Calculations on C13H21Cl2FN2Pd [P-1] with r2SCAN+rVV10 yield a first-neighbor distance r(H–C) of 1.08 Å, a distance between nearest carbon atoms of 1.39 Å, a first-neighbor distance r(N–C) of 1.47 Å, a first-neighbor distance r(C–Cl) of 1.78 Å, a first-neighbor distance r(H–F) of 1.89 Å and a first-neighbor distance r(Pd–C) of 1.90 Å.

With r²SCAN, we obtain for Ba₂Au₃GaSn₄ intermetallic [No. 115] a bandgap calculated with spin–orbit coupling (SOC) of 0.00 eV.

Calculations on BiNi₉TeS₈ [No. 123] with r²SCAN yield a Bi 6s partial density of states at the Fermi level per eV per Bi atom of 0.079, a Bi 6p partial density of states at the Fermi level per eV per Bi atom of 0.36, a Ni 3d partial density of states at the Fermi level per eV per Ni atom of 0.54, a Te 5s partial density of states at the Fermi level per eV per Te atom of 0.013, a Te 5p partial density of states at the Fermi level per eV per Te atom of 1.14 and a S 3p partial density of states at the Fermi level per eV per S atom of 0.26.

Calculations on FeV(P₂O₇)₂ [No. 1] with r2SCAN+U yield a bulk modulus divided by modulus of rigidity of 1.59, a vl of 6.39 km/s, a transverse elastic wave velocity vt of 3.73 km/s, a mean acoustic wave velocity of 4.14 km/s, a TD of 527 K and a minimum lattice thermal conductivity of 1.4 W/m-K.

Calculations on Rb(H2S)(SH) [P-1] with r2SCAN+rVV10 yield a Rb 4p electron count per atom (filled states) of 6.0, an occupied Rb 4p band center relative to the valence band maximum of -9.93 eV, a H 1s electron count per atom (filled states) of 0.7, an occupied H 1s band center relative to the valence band maximum of -5.78 eV, a S 3p electron count per atom (filled states) of 4.7 and an occupied S 3p band center relative to the valence band maximum of -1.96 eV.

With r²SCAN, we obtain for strontium aluminum silicide (Sr₃Al₂Si₄) [No. 12] an imaginary dielectric function ε2 (interband only) at 3 eV of 11 and an imaginary dielectric function ε2 (interband only) at 5 eV of 6.9.

With r2SCAN+SOC, we obtain for copper zinc oxide (Cu₂ZnO₄) [No. 2] a spin-orbit-induced spin splitting in the valence band of 0.00 meV, a valence-band spin-splitting coefficient α of 0.00 eV Å, a conduction-band spin splitting of 0.00 meV and a CB spin-splitting coefficient α of 0.00 eV Å.

Calculations on Ba₂AuTeSe₅ [No. 36] with HSE06 yield a computed Eg of 0.00 eV.

With r²SCAN, we obtain for BaNiIn3 [I4mm] a R(450 nm) of 51 %, a R(550 nm) of 51 %, a R(633 nm) of 54 % and a R(650 nm) of 55 %.

Calculations on PuTc₂Ge₂C [No. 123] with r²SCAN yield a formation energy per atom of -0.36 eV per atom.

Calculations on Ca₃ZnIn intermetallic [No. 63] with r²SCAN yield a mean Bader basin volume V_Bader of Ca of 18.3 Å³, a mean Bader basin volume V_Bader of Zn of 42.9 Å³ and a mean Bader basin volume V_Bader of In of 51.0 Å³.

Calculations on Pd₂NiAl intermetallic [No. 225] with r²SCAN yield a reflectance trough wavelength of 630 nm and a reflectance at the dip of 45 %.